Calculations on an added C atom (bonded to 1 H at 1.10 Å, 1 O at 1.47 Å and 2 Si at 1.84 to 1.97 Å; 1.0 Å into the amorphous SiO2 from the interface at the Si face (0001) of 4H-SiC) at interstitial C (charge 0; 1.0 Å into the amorphous SiO2 from the interface at the Si face (0001) of 4H-SiC) in a stack of SiO2 on the {0001} faces of 4H-SiC with HSE06 ΔSCF (remark: atoms' shifts narrowly missed their lab check; one small model of the interface; a bond of the stack has broken; includes this model's interface dipole) yield a core-level C 1s binding-energy shift (relative to the mean line inside the 4H-SiC without the defect) of 1.63 eV.
With transition-state theory on ωB97M-V//PBE0-D3(BJ), we obtain for the gas-phase reaction Ti(NEtMe)4 + HF → TiF(NEtMe)3 + HNEtMe (remark: not checked against measurements; the reactants first form a complex; the barrier from the reactants' complex may be much higher) a log10 of the rate per molecule in s⁻¹ under 100 Pa of the co-reactant (200 °C) of 5.5, a log10 of the rate per molecule in s⁻¹ under 100 Pa of the co-reactant (300 °C) of 4.9 and a log10 of the rate per molecule in s⁻¹ under 100 Pa of the co-reactant (400 °C) of 4.4.
Calculations on an O atom (bonded to 2 In and 1 Ga; 2.80 Å from the defect) at an O vacancy holding one H (charge -1; as H on metal; the missing O was bonded to 2 In and 1 Ga; nearest metals In at 1.4 Å, In at 2.1 Å, Ga at 2.7 Å, Ga at 3.2 Å and Zn at 3.2 Å) in amorphous InGaZnO4 of low density (5.53 g/cm³) with r2SCAN (remark: such values missed their lab check; a learned potential made the glass; it may ionize in a larger cell; metals trap two of the electrons, and in HSE06 such forms are almost never as stable as charge +1) yield a quadrupole coupling C_Q of ¹⁷O of 4.22 MHz and a field-gradient asymmetry η of 0.40.
Calculations on HF2⁻ attack on a SiF3-GeH3 cluster representing SiGe with Si–Ge bond rupture in aqueous medium (microsolvated by 3 extra waters, 1 mol/L etchant, associative route) with ωB97M-V/C-PCM//B3LYP-D4 (remark: this method missed its lab check) yield a Gibbs energy of the reactant complex relative to the separated reactants (25 °C) of 22.3 kJ/mol, a Gibbs energy of the first transition state relative to the separated reactants (Si-F forms, 25 °C) of 24.9 kJ/mol, a Gibbs energy of the first intermediate relative to the separated reactants (adduct, 25 °C) of -12.3 kJ/mol, a Gibbs energy of the second transition state relative to the separated reactants (Si-F forms and H transfer, 25 °C) of 3.1 kJ/mol, a Gibbs energy of the second intermediate relative to the separated reactants (adduct, 25 °C) of -6.8 kJ/mol and a Gibbs energy of the third transition state relative to the separated reactants (Si-Ge breaks, 25 °C) of 33.4 kJ/mol.
With binary-encounter-Bethe (BEB) theory on Hartree-Fock orbitals with an ωB97M-V threshold, we obtain for gaseous Ge(NH2) (name: amidogermanium) (remark: not checked against measurements) a total electron-impact ionization cross section at 50 eV of 6.75 Å², a total electron-impact ionization cross section at 70 eV of 6.70 Å², a total electron-impact ionization cross section at 100 eV of 6.21 Å², a total electron-impact ionization cross section at 200 eV of 4.63 Å², a total electron-impact ionization cross section at 500 eV of 2.60 Å² and a total electron-impact ionization cross section at 1000 eV of 1.55 Å².
Calculations on a Ga atom (in C2H6Ga; bonded to 2 C, and to O of the surface) of reacted GaMe3 (split into C2H6Ga (on O) and CH3 (on Si)) on dehydrated a-SiO2 (strained, exposed Si sites, 1.4 free OH nm⁻²) (adsorbed at a surface density of 0.69 × 10¹⁴ per cm²) with r2SCAN on r2SCAN+rVV10 geometries (remark: one small patch, and a learned potential made the glass; the surface is metastable, as it has a lower form; other products may be lower) yield a Bader charge of Ga (ground state) of 1.41 e, a Bader charge of Ga (with the core hole, counting its charge) of 1.72 e and an adsorbate's gain of Bader electrons with the core hole (which overstates the charge transfer) of 0.21.
With ωB97X-D3(BJ), we obtain for gaseous ZrFCl (name: chlorofluorozirconium) a Hirshfeld charge on the Zr atom of 0.54 e, a Hirshfeld charge on the F atom of -0.29 e, a Hirshfeld charge on the Cl atom of -0.25 e, a Hirshfeld spin population on the Zr atom of 1.94, a Hirshfeld spin population on the F atom of 0.02 and a Hirshfeld spin population on the Cl atom of 0.04.
With r2SCAN+rVV10, we obtain for a Cl atom (bonded to Al of the surface) of the adsorbed product of the step HfCl4 → HfCl3* + Cl* on bare α-Al2O3(0001) (coverage 0.73 per nm²) (remark: the product may have lower forms) a bond length Cl-Al (to the surface) of 2.12 Å and a height above the adsorbate-free surface's top heavy atom of 2.7 Å.